Simulation summary

According to PBE0-D3(BJ)//ωB97X-D3(BJ), the gas-phase dissociative electron attachment e⁻ + GaCl2(NHtBu) → GaCl2⁻ + NHtBu (remark: not checked against measurements) has a thermochemical threshold energy at 0 K of 0.34 eV.